First-principles data

With rev-vdW-DF2, we obtain for a (11-20)-oriented WC-type niobium mononitride surface (8.8 Å thin film) (remark: doubtful: it includes the strain energy of another functional's geometry) a surface energy σ of 3.33 J/m².
With DFT (PBEsol), we obtain for a (11-20)-oriented In2Al3As5 surface (space group R3m) (6.2 Å thin film) a surface energy σ of 0.70 J/m².
Calculations on the (0001) surface of InCu3O2 (space group R-3m) (9.7 Å film) with PBE+U (remark: doubtful: it includes the strain energy of another functional's geometry) yield a surface energy σ of 0.23 J/m².
Calculations on a (110)-oriented MnNiAs surface (space group F-43m) (8.0 Å thin film) with DFT (PBE) yield a surface energy σ of 1.28 J/m².
With DFT (PBEsol), we obtain for a (11-20)-oriented HfMoN2 surface (space group P-6m2) (8.9 Å thin film) a surface energy σ of 1.69 J/m².
Calculations on a (100)-oriented CoNi3 surface (space group I4/mmm) (5.2 Å thin film) with PET-OMat-S (machine-learned potential) yield a surface energy σ of 2.50 J/m².
With PBE+D3(BJ), we obtain for the (110) surface of Heusler LuCu2In (space group Fm-3m) (6.8 Å film) (remark: doubtful: it includes the strain energy of another functional's geometry) a surface energy σ of 1.74 J/m².
With DFT-LDA, we obtain for the (11-20) surface of CuCrS2 (space group R3m) (5.2 Å film) (remark: doubtful: it includes the strain energy of another functional's geometry) a surface energy σ of 0.94 J/m².